Within DFT (r2SCAN), N6PSbZn4 (#8) is found to have a mean electron effective mass of 0.23 electron masses.
Ca5Pd2 (001) (#15) (film 7.6 angstroms in thickness) was studied in DFT (r2SCAN), where its work function equals 2.9 eV.
The neutral C interstitial in Ge4IrRh3 (#6) (32-atom supercell) was studied in OFR2, where its density of states within about 0.4 eV of the Fermi level equals 0.295 states/eV per atom.
AlCuSeTe (010) (#9) (film 4.1 angstroms in thickness) was studied in hybrid DFT (HSE06), where its computed band gap equals 3.3 eV.